Simulation summary

Sc in place of one Ru atom 0.7 Å below the Ru(10-10) surface by BEEF-vdW on rescaled rev-vdW-DF2 geometries (remark: the same calculation in rev-vdW-DF2 missed its lab check on pure metals) -> Sc_Ru defect formation energy with chemical potentials from solid Sc and solid Ru -1.39 eV, solute segregation energy (zero at the corresponding site 4.6 Å deep, negative where this site is more stable) -0.98 eV
amorphous In-Ga-O with In:Ga = 1:5, Ga atom (bonded to 5 O; to 4 O without the defect; 3.82 Å from the defect) at an O vacancy (charge +2; the missing O was bonded to 3 Ga; nearest metals Ga at 1.6 Å, Ga at 2.4 Å, Ga at 3.1 Å, In at 3.3 Å and Ga at 3.6 Å) by r²SCAN (remark: such values missed their lab check; a learned potential made the glass; includes a lasting rearrangement of the glass; the sign means little, as η is near 1) -> NQCC C_Q for Ga-71 -17.9 MHz, quadrupole asymmetry parameter η 0.98
SnO$_{2}$:S (P42/mnm, 1.04% of O sites, [S] = 5.7×10²⁰ cm⁻³), neutral dopant superlattice, lattice fixed at the undoped r2SCAN value, C$_{s}$ site, without SOC by TASK on r2SCAN geometries (remark: the same calculation in HSE06 missed its lab check; another form is close in energy, and other methods may prefer it; other states lie between the host-like edges) -> calculated shift in bandgap energy from the undoped to the doped crystal (host-like band edges) 0.099 eV
(101) surface of α-cristobalite SiO$_{2}$ with 4.9 Q³ silanols per nm², reaction O-SiCl3* + N2H4 → O-SiCl2(NHNH2)* + HCl (co-reactant's ligand exchange; following O-H* + SiCl4 → O-SiCl3* + HCl; the grafted Si is bonded to one O of the surface), lateral cell size 1.63 nm² by transition-state theory on HSE06-D3(BJ)//r2SCAN+rVV10 (remark: r2SCAN+rVV10 missed its lab check on barriers; a lower path may exist; the products lie above the transition state) -> log10 of the barrier-crossing rate in s⁻¹ per vacant site from the gas phase at 200 °C and 1 Torr 4.4, log10 of the barrier-crossing rate in s⁻¹ per vacant site from the gas phase at 300 °C and 1 Torr 3.7, log10 of the barrier-crossing rate in s⁻¹ per vacant site from the gas phase at 400 °C and 1 Torr 3.3, log10(k/s⁻¹) from the adsorbed state at 100 °C 4.7, log10(k/s⁻¹) from the adsorbed state at 200 °C 6.2, log10(k/s⁻¹) from the adsorbed state at 300 °C 7.2
a-InGaZnO$_{4}$ (6.9 OH/nm²), band of the bend of OH bonded to Ga and In (the 3rd highest in wavenumber of 4 such; 2 modes per cell) at the reacting site before the step O-H* + O-AlCl2* → (O)2AlCl* + HCl (earlier: AlCl3 monomer binds at O-H and loses Cl as HCl), A$_{cell}$ = 1.2 nm² by PBEsol (remark: such values missed their lab check in r2SCAN+rVV10; one small patch, and a learned potential made the glass; other bonds also changed, which the equation doesn't show) -> intensity-weighted centroid of the harmonic frequencies 841 1/cm
monoclinic CoGe (C2/m) by LAK (remark: not checked against measurements) -> (ρλ)_xx along a, constant mean free path 35.8 ×10⁻¹⁶ Ω m², ρ$_{yy}$ λ along b in the constant-mean-free-path approximation 6.03 ×10⁻¹⁶ Ω m², product of resistivity and mean free path (ρλ)_zz at constant λ 18.5 ×10⁻¹⁶ Ω m², (ρλ)_xz, constant mean free path -0.0891 ×10⁻¹⁶ Ω m², (ρ₀λ)_avg, average over transport directions, constant mean free path 12.1 ×10⁻¹⁶ Ω m²
AlTiN$_{2}$ (I4$_{1}$/amd, No. 141), substitutional In impurity at the Al site, ordered phase of the alloy by PBEsol on r2SCAN geometries (remark: not checked against measurements) -> heat of solution of indium (references: bulk In and bulk Al) 4.66 eV
OH-terminated amorphous HfO$_{2}$ (6.7 OH nm⁻²), reaction O-H* + InMe3 → O-InMe2* + CH4 (first ligand exchange), lateral cell size 1.19 nm² by HSE06-D3(BJ)//r2SCAN+rVV10 (remark: one patch of a glass that a learned potential made) -> lowest unoccupied eigenvalue of the final-state slab (E$_{vac}$ = 0, any gas-phase product removed) -1.22 eV
regular Si-O bonding site near the all-amorphous interface of La$_{2}$O$_{3}$ on SiO$_{2}$, 2.7 Å into the amorphous SiO2 from interface 1, total charge 0, reaction: Si-O + NH3 → Si-NH2 + H-O by HISS (remark: one path at one site in one model; not checked against measurements) -> initial-state energy, E$_{IS}$, with the lone neutral site and NH$_{3}$ in the gas phase as the energy zero -0.38 eV, TS energy referenced to the separated reactants, neutral site and gas-phase NH$_{3}$ 2.42 eV, energy change from the isolated neutral site and gaseous NH$_{3}$ to the final state -0.47 eV
Si(100)-(2×1), with one Br on each dimer atom, etch step (*Si)2(*SiBr)SiBr + H(g) → (*Si)(*SiBr)SiHBr + *Si• (H• breaking the Si-Si back bond), 1.18 nm² cell by HSE06-D3(BJ)//r2SCAN+rVV10 (remark: this method missed its lab check on barriers; semilocal DFT tends to lower or remove radicals' barriers; the saddle may be that of another motion) -> intrinsic activation energy (relative to the adsorbed reactant) 0.06 eV, saddle-point energy relative to the separated reactants 0.03 eV, reverse barrier 0.77 eV, E$_{a}$,overall (largest rise from any state to a later one) 0.06 eV
O transfer to the surface (WOCl$_{4}$* → WCl$_{4}$* + O*) on the Si-terminated (112) slab of tetragonal WSi$_{2}$ with a preadsorbed Cl layer of 6.4 atoms nm⁻², lateral cell area: 1.24 nm² by RPBE//rev-vdW-DF2 (remark: the surface itself rearranges; the layer has a lower arrangement that the search missed; the saddle has no imaginary mode on a rigid slab; the layer rearranges into a higher form than its reference, and a lower one may exist; may include a further rebuilding of the surface; DFT didn't follow the whole path; the saddle is mainly another motion than the bond's breaking; the reactant is unbound in this method, so this means little) -> activation energy from the adsorbed reactant 2.74 eV
amorphous In-Ga-O with In:Ga = 1:1, O atom (bonded to 2 In and 1 Ga; 2.89 Å from the defect) at an O vacancy (charge +2; the missing O was bonded to 1 In and 2 Ga; nearest metals Ga at 1.8 Å, In at 1.9 Å, Ga at 2.9 Å, Ga at 3.2 Å and In at 3.7 Å) by r²SCAN (remark: not checked against measurements; a learned potential made the glass; without the cell's charged background, about 0.2 eV higher per unit of positive charge; with the core hole its sign may differ) -> initial-state O 1s binding energy relative to the average for oxygen in the defect-free film -0.29 eV, initial-state chemical shift of the O 1s XPS binding energy from the same atom's defect-free value 0.18 eV
the reaction Al(Me-amd)Cl2* → Al(Me-amd)Cl* + Cl* on Al-terminated Ni2Al3(10-11), Me-amd: N,N'-dimethylacetamidinate by rev-vdW-DF2 (remark: the barrier may be far too high, as the path may not begin at the reactant's lowest pose) -> length of the breaking Al-Cl bond in the transition state 3.33 angstrom, abs(ν$_{imag}$) at the TS, rigid slab 41 1/cm, net Bader charge of the adsorbate at the transition state -1.78 e, zero-point energy correction to the forward activation energy 0.00 eV
amorphous In-Zn-O with In:Zn = 1:2, Zn atom (bonded to 4 O; 3.99 Å from the defect) at an O vacancy holding one H (charge +1; as H on metal; the missing O was bonded to 2 In and 1 Zn; nearest metals Zn at 1.8 Å, In at 2.0 Å, In at 2.3 Å, In at 3.2 Å and Zn at 3.5 Å) by LAK on r2SCAN geometries (remark: such values missed their lab check; a learned potential made the glass) -> C_Q (e²qQ/h) of ⁶⁷Zn -23.2 MHz
amorphous In-Ga-Zn oxide (In:Ga:Zn = 2:3:1), O atom (bonded to 2 In and 2 Zn; 3.16 Å from the defect) at an O vacancy (charge +2; the missing O was bonded to 2 Ga and 1 Zn; nearest metals Ga at 1.7 Å, Ga at 2.3 Å, Zn at 2.5 Å, Ga at 3.4 Å and Zn at 3.7 Å) by LAK on r2SCAN geometries (remark: such values missed their lab check; a learned potential made the glass; includes a lasting rearrangement of the glass) -> ¹⁷O quadrupolar coupling constant C_Q 2.12 MHz
amorphous Ga-Zn-O with Ga:Zn = 5:1, O atom (bonded to 3 Ga; 3.02 Å from the defect) at an O vacancy (charge +2; the missing O was bonded to 4 Ga; nearest metals Ga at 2.0 Å, Ga at 2.1 Å, Ga at 2.3 Å, Ga at 2.4 Å and Ga at 3.6 Å) by LAK on r2SCAN geometries (remark: such values missed their lab check; a learned potential made the glass) -> ¹⁷O quadrupolar coupling constant C_Q 5.38 MHz